Calculated properties

compound	case	theory	remark	result
oxidation of the Ge–Ge bond in the Ge model cluster GeH₂(GeH₃)-GeH₃ by aqueous H₂O₂	one-step oxidation, [etchant] = 1 M, 3 extra explicit H2O	r2SCAN-D4/SMD//B3LYP-D4	this method missed its lab check	TS free energy vs. isolated reactants (2 new Ge-O bonds, Ge-Ge and O-O cleaved) at 25 °C 140.0 kJ/mol
aqueous-phase oxidation by the HO₂⁻ anion of the Ge–H bond in SiGe modeled as a GeH(SiH₃)₂–H cluster	one-step oxidation, [etchant] = 1 M, 3 extra explicit H2O	ωB97M-V/SMD//B3LYP-D4	this method missed its lab check; probably too high, as this functional overestimates saddles with a long O-O bond	ΔG_TS relative to separated reactants, Ge-O formation, H-O formation, Ge-H scission, O-O scission and H transfer, 25 °C 131.4 kJ/mol
cleavage of the Zn–O bond in the Zn(OH)(H₂O)₂–OSn(OH)₃ cluster (a model of In, Ga, Zn or Sn oxide, e.g. IGZO or ITO) by aqueous OH⁻	hydrolysis in 1 M etchant with 3 extra explicit solvent waters	PBE0-D3(BJ)/SMD//B3LYP-D4	this method missed its lab check; includes the metal's uptake of water; the metal may hold too few waters; forms with a further bridge, which can be much lower, were left out	Gibbs energy of the transition state relative to the separated reactants (Zn-O forms and Zn-O breaks, 25 °C) -67.9 kJ/mol; product-complex free energy at 25 °C, referenced to the free reactants -98.9 kJ/mol